Simulation summary

compound, space group, method, average nearest-neighbor distance at the 6-coordinate Zn site [angstrom]
monoclinic Sn2 Te5 Zn3, C2/m, DFT (r2SCAN), 2.948